Calculated properties

At the r²SCAN level, P on In's site next to P on In's site in zinc-blende InP in F-43m (charge 0) (remark: such values missed their lab check, which had only other elements; one k-point can split like atoms by about 0.3 eV) shows a P 2p initial-state CLS (binding-energy scale, perfect-crystal reference) of one atom at a distance of 0.9 Å from the defect centre of 0.07 eV, a P 2p initial-state CLS (binding-energy scale, perfect-crystal reference) of one atom at a distance of 1.8 Å from the defect centre of 0.92 eV, a P 2p initial-state CLS (binding-energy scale, perfect-crystal reference) of one atom at a distance of 2.6 Å from the defect centre of 0.49 eV, an initial-state P 2p core-level binding-energy shift relative to the perfect crystal (single atom 3.0 Å from the defect center, lower value of the 2 inequivalent sites at that distance) of -0.56 eV, an initial-state ΔEB(P 2p) w.r.t. perfect crystal (one atom at r = 3.0 Å from defect center, higher-valued of 2 site types at this r) of 1.62 eV and an In 3d initial-state CLS (binding-energy scale, perfect-crystal reference) of one atom at a distance of 3.1 Å from the defect centre of -0.12 eV.
According to r²SCAN, a tungsten dopant on a gallium site in gallium phosphide (net charge -1 e) (remark: such values missed their lab check, which had only other elements; one k-point can split like atoms by about 0.3 eV) has an initial-state contribution to the P 2p XPS binding-energy shift from the pristine crystal, averaged over 4 atoms 2.3 Å from the defect centre of -0.52 eV, an initial-state contribution to the Ga 2p XPS binding-energy shift from the pristine crystal, averaged over 3 atoms 3.8 Å from the defect centre of -0.37 eV and an initial-state contribution to the Ga 2p XPS binding-energy shift from the pristine crystal, averaged over 8 atoms 3.9 Å from the defect centre of -0.38 eV.